First-principles data

Formula, Space group, System, Functional, net unpaired spin inside the atomic Voronoi polyhedron [electrons]
wurtzite GaN, P63mc, "As on N's site next to Mn on Ga's site, charge 0, spin 2, about C3v symmetry, nucleus: Mn with 3 N at 1.99 to 2.00 Å and 1 As at 2.31 Å, part of the defect and with the most spin", DD-PBE0 on HSE06 geometries, 3.877